Simulation summary

the aqueous-phase reaction in which H<sub>2</sub>SO<sub>5</sub> oxidizes the Ge-H bond of a GeH(SiH<sub>3</sub>)<sub>2</sub>-H cluster used to model SiGe (extra explicit H2O: 3, etchant: 1 M and preassociated, oxidation: single-step) was studied in ωB97M-V/SMD//B3LYP-D4 (remark: this method missed its lab check), where its Gibbs energy of the reactant complex relative to the separated reactants (25 °C) equals 33.5 kJ/mol and its Gibbs energy of the product complex relative to the separated reactants (25 °C) equals -352.3 kJ/mol.

Within LC-ωPBE-D3(BJ)/SMD//B3LYP-D4, the aqueous-phase reaction of HF plus H<sub>3</sub>O⁺ with the germanium silicate model cluster GeF<sub>3</sub>–OSi(OH)<sub>3</sub> that breaks the Ge–O bond (extra explicit H2O: 3, etchant: 1 mol/L, preassociated, mechanism: associative) (remark: this method missed its lab check) is found to have a Gibbs energy of the reactant complex relative to the separated reactants (25 °C) of 23.1 kJ/mol, a Gibbs energy of the first intermediate relative to the separated reactants (adduct, 25 °C) of -13.1 kJ/mol, a Gibbs energy of the second transition state relative to the separated reactants (Ge-O forms, 25 °C) of 7.7 kJ/mol, a Gibbs energy of the second intermediate relative to the separated reactants (adduct, 25 °C) of -17.5 kJ/mol, a Gibbs energy of the third transition state relative to the separated reactants (H transfer, 25 °C) of -15.3 kJ/mol and a Gibbs energy of the third intermediate relative to the separated reactants (adduct, 25 °C) of -20.3 kJ/mol.

Within LC-ωPBE-D3(BJ)/SMD//B3LYP-D4, the In(OH)<sub>2</sub>(H<sub>2</sub>O)-OSn(OH)<sub>3</sub> cluster (model of an In-, Ga-, Zn- or Sn-based oxide such as IGZO or ITO) undergoing In-O bond cleavage by HF in aqueous solution (explicit solvation by 3 further H2O, 1 mol dm⁻³ etchant, mechanism in which the metal first coordinates the new ligand) (remark: this method missed its lab check; includes the metal's uptake of water; the metal may hold too few waters; forms with a further bridge, which can be much lower, were left out) is found to have a Gibbs energy of the reactant complex relative to the separated reactants (25 °C) of -96.2 kJ/mol, a Gibbs energy of the first transition state relative to the separated reactants (In-F forms and 2 H transfers, 25 °C) of -66.8 kJ/mol, a Gibbs energy of the intermediate relative to the separated reactants (with the bond whole and a new group other than water on the metal, 25 °C) of -116.9 kJ/mol and a Gibbs energy of the second transition state relative to the separated reactants (In-O breaks, 25 °C) of -73.3 kJ/mol.

the cleavage of the Si–N bond in the cluster model Si(OSiH<sub>3</sub>)(NH<sub>2</sub>)<sub>2</sub>–NHSiH<sub>3</sub> of silicon oxynitride by HF<sub>2</sub>⁻ and NH<sub>4</sub>⁺ in water (extra explicit H2O: 3, etchant: 1 mol/L, preassociated, mechanism: associative) was studied in ωB97M-V/SMD//B3LYP-D4 (remark: this method missed its lab check), where its Gibbs energy of the reactant complex relative to the separated reactants (25 °C) equals 25.4 kJ/mol, its Gibbs energy of the first transition state relative to the separated reactants (Si-F forms, 25 °C) equals 26.5 kJ/mol, its Gibbs energy of the first intermediate relative to the separated reactants (adduct, 25 °C) equals -35.2 kJ/mol, its Gibbs energy of the second transition state relative to the separated reactants (2 H transfers, 25 °C) equals 0.2 kJ/mol, its Gibbs energy of the second intermediate relative to the separated reactants (adduct, 25 °C) equals -28.2 kJ/mol and its Gibbs energy of the third transition state relative to the separated reactants (Si-F forms, 25 °C) equals -5.2 kJ/mol.